Computed values

Formula  Space group  System  Theory  Result  experiment
SrH2Cl4  Fddd  -  r²SCAN+rVV10  bulk modulus 26 GPa  -
CsLiZnO2 (cesium lithium zinc oxide)  C2/c  -  AFQMC on cohesion (with the RPA's size correction)  cohesive energy by AFQMC 3.501 eV per atom; share of the cohesive energy that comes from correlation 46 %  -
Zn5Se4S  R3m  -  r²SCAN+D3  Debye mean of the sound speeds 2.71 km/s; highest sound speed in any direction 5.00 km/s; lowest sound speed in any direction 1.92 km/s; acoustic impedance of a polycrystal 24.0 MRayl; least lattice thermal conductivity at 300 K by Cahill's model 0.64 W/(m K)  -
GaNb3O9  C2/c  -  r2SCAN  net magnetic moment 0.00 μB per atom  -
MgInGaSe4 (magnesium indium gallium selenide)  I-4  -  r²SCAN+rVV10  net magnetic moment 0.00 μB per atom  -
Ba2P2Se6  P21/c  -  the RPA on formation and cohesion (on r²SCAN's orbitals)  cohesive energy by the RPA 3.64 eV per atom; formation energy by the RPA -1.19 eV per atom  -
intermetallic Gd2CoSn4  Amm2  double counting: fixed, bands: pbesol, kelvin: 600  PBEsol+DMFT at 600 K with a fixed double counting, paramagnetic  paramagnet's gap by DMFT 0.0 eV; mass enhancement by DMFT 1.18; electronic heat capacity coefficient γ by DMFT, per formula unit 10.6 mJ/(mol K²); paramagnet's largest lasting local moment along one axis by DMFT 0.21 μB; largest instantaneous local moment along one axis by DMFT 1.37 μB  -
intermetallic Sr2Sn  Fm-3m  -  HSE06  theoretical least direct gap 0.91 eV; density 3.79 g/cm³; energy above competing phases 19 meV/atom  Sr2Sn (NiSiTi type, Pnma): density 4.29 g/cm³ (X-ray diffraction)